Simulation summary

compound, system, functional, remark, A_iso(¹³⁹La) [MHz], ¹³⁹La dipolar hyperfine term A_dip (A∥ = A_iso + 2A_dip) [MHz]
hexagonal lanthanum(III) oxide, "Al atom occupying a La lattice site (AlLa), charge -1, spin 1/2, about Cs symmetry, nucleus: La with 7 O at 2.32 to 2.73 Å, 3.86 Å from the atom with the most spin, mean of 2 alike", HSE06 hybrid DFT, "hardly checked against measurements for such a metal; the cell is far too small for this state; the orbital term is left out, and may be large; the isotropic part lacks core polarization", 20.7, -0.35